{"formula": "pristine TiN(100)", "case": "reaction Ru(dmbd)(CO)3 → Ru(dmbd)(CO)2* + CO* (Ru(dmbd)(CO)3 = tricarbonyl(2,3-dimethylbutadiene)ruthenium) at a full inhibitor layer of butanethiol (bound by BuSH → C4H9S* + ½ H2; 5.6 per nm²), less one molecule per cell,, 1.78 nm² supercell, gas pressure 10 Pa", "xc": "transition-state theory on rev-vdW-DF2//r²SCAN+rVV10", "remark": "not checked against measurements; a spectator ligand has slipped on or left its metal; from a constrained structure, not a true saddle; its electronic state is in doubt; other bonds change too; the inhibitors move aside, over an unknown barrier; the product can fall back, so it assumes a further step that takes 1 s; the reference layer relaxed to a lower form; with estimated vibrations", "log10 of the net rate per site in s⁻¹ at 150 °C, ignoring competing reactions": -44.9, "log10 of the net rate per site in s⁻¹ at 250 °C, ignoring competing reactions": -39.5, "log10 of the net rate per site in s⁻¹ at 350 °C, ignoring competing reactions": -35.7}
{"formula": "Si(100)-(2×1), with one F on each dimer atom", "case": "etch step (*Si)SiF3 + *Si-F → *Si + *Si + SiF4(g) (SiF4 leaving, with a neighbour's F; once the site has reacted with 2 F2), 1.18 nm² cell", "xc": "RPBE//r²SCAN+rVV10", "remark": "r2SCAN+rVV10 missed its lab check on desorption", "ΔE_rxn including desorption of the products [eV]": -0.42, "reaction energy of the product desorption step [eV]": -0.27}
{"formula": "alpha-alumina", "case": "substitutional Fe on the Al site (Fe_Al)", "xc": "HSE06", "remark": "this method missed its lab check on levels", "ZPL for capture of a valence-band hole (initial charge state -1) [eV]": 4.22, "relaxation energy E_rel (hole capture, initial charge -1) [eV]": 1.10, "average phonon energy for hole capture in charge state -1 [meV]": 90, "lower bound on the HR factor for hole capture at charge -1": 12.3, "classical activation barrier to radiationless hole capture at a centre of charge -1 [eV]": 2.21, "peak photon energy emitted if hole capture by the -1 charge state is radiative [eV]": 3.12}
{"formula": "gas-phase dissociative ionization e⁻ + Ga(C5Me5)Me → Ga(C5Me5) + CH3⁺ + 2 e⁻", "xc": "PBE0-D3(BJ)//ωB97X-D3(BJ)", "remark": "not checked against measurements", "thermodynamic threshold energy at 0 K [eV]": 10.41}
{"formula": "amorphous Al2O3 on amorphous InGa3Zn2O8", "case": "O atom (bonded to 2 Al at 1.78 to 1.94 Å, 1 Zn at 1.99 Å and 1 Ga at 2.29 Å; 0.5 Å into the amorphous Al2O3 from the interface) in a stack", "xc": "HSE06", "remark": "one small model of the interface", "IAO partial charge on O in the ground state [e]": -0.95}
{"formula": "Mg+Ta co-substituted rocksalt AlN (cation-site fractions: 4.17% Mg, 2.08% Ta)", "case": "zero stress, one Al45Mg2TaN48 special quasirandom structure (SQS)", "xc": "HSE06 on r²SCAN+rVV10 geometries", "remark": "the same calculation in r2SCAN+rVV10 missed its lab check", "energy difference from the wurtzite phase, E − E_wurtzite [meV per formula unit]": 257.5}
{"formula": "low-cristobalite SiO2 (101) facet terminated by single silanols at 4.9/nm²", "case": "C atom (in C10H11HfO; bonded to H, 2 C and Hf; one of 10 alike) of the adsorbed product of the step O-Hf(C5H5)2Cl* + H2O → O-Hf(C5H5)2(OH)* + HCl (earlier: HfCp2Cl2 binds at O-H and loses Cl as HCl), θ = 0.61 nm⁻²", "xc": "r²SCAN on r²SCAN+rVV10 geometries", "remark": "the product may have lower forms", "net Bader charge of the carbon atom in the ground state [e]": -0.19, "C Bader charge (core-hole state, incl. hole charge) [e]": -1.28, "Bader electrons gained by the adsorbate upon core-hole creation (overestimates the charge transfer)": 0.09, "initial-state ΔBE(C 1s) range across like atoms (max − min) [eV]": 0.38}
{"formula": "monoclinic hafnium oxide", "case": "substitutional Ni on the Hf site (Ni_Hf), charge -2, spin 1, about C1 symmetry, nucleus: O with 3 Hf at 2.10 to 2.18 Å and 1 Ni at 2.29 Å, 2.29 Å from the atom with the most spin", "xc": "r²SCAN on HSE06 geometries", "remark": "in a test radical the isotropic part was over 25% off the all-electron value", "isotropic part of the ¹⁷O hyperfine tensor [MHz]": -12.7, "axial component of the ¹⁷O hyperfine tensor, (A∥ − A_iso)/2 [MHz]": -2.85}
{"formula": "RuO3* dissociation to RuO2* + O* at the (0001) surface of ruthenium", "xc": "rev-vdW-DF2", "remark": "this method puts whole depositions too far uphill", "energy of reaction with all species adsorbed separately [eV]": -0.76}
{"formula": "3C-silicon carbide", "sg": "No. 216", "case": "substitutional Nb on the C site (Nb_C), net charge +1, off-centre Nb in the optimised geometry", "xc": "r²SCAN + T-matrix", "remark": "not checked against measurements; the defect's scattering is probably a little low; a weak resonance can come from the cell's size", "frequency of resonant phonon scattering [THz]": 4.1}
{"formula": "Cu(111) (clean surface)", "case": "ordered monolayer of the amine C4H11N (R-NH2 → RNH2*, R = butyl), areal density 5.21 nm⁻², 2-molecule supercell", "xc": "rev-vdW-DF2", "remark": "this kind of calculation missed its lab check; such changes were mostly too negative; not every molecule is bonded to the surface", "change in work function after coating (Δφ) [eV]": -2.09}
{"formula": "halite-type Al0.83Sc0.17N with gadolinium replacing 8.33% of the host cations", "case": "zero stress, one Al36Sc8Gd4N48 special quasirandom structure (SQS)", "xc": "r²SCAN+rVV10", "ECN of N": 5.5, "d_mean(N), bond length [Å]": 2.087}